DFT results

At the hybrid DFT (HSE06) level, KHg4BiAs2 (P4mm, #99) (remark: doubtful: it includes the strain energy of another functional's geometry) shows a formation energy of 0.00 eV per atom.
According to DFT (PBEsol), Mn6Co5Ga (Cmmm) has a formation energy of 0.00 eV per atom.
According to rVV10, AgInP2Se6 (P-31c) has a formation energy of -0.19 eV per atom.
At the DFT-LDA level, ordered Sb2Se1.5Te1.5 (Cm, #8) (remark: doubtful: it includes the strain energy of another functional's geometry) shows a formation energy of -0.18 eV per atom.
According to N12, HfTiSSe3 (Pm, #6) (remark: doubtful: it includes the strain energy of another functional's geometry) has a formation energy of -1.17 eV per atom.
At the hybrid DFT (HSE06) level, Pd4Pt2AlIn (I4/mmm, #139) shows a formation energy of -0.65 eV per atom.
According to DFT (r2SCAN), Ta3NbMn2Ru6 (I4mm, #107) has a formation energy of -0.41 eV per atom.
At the vdW-DF3-opt2 level, a two-dimensional crystal of AlPSe3 (R3, #146) (1 layer) (remark: doubtful: it includes the strain energy of another functional's geometry) shows a formation energy of -0.32 eV per atom.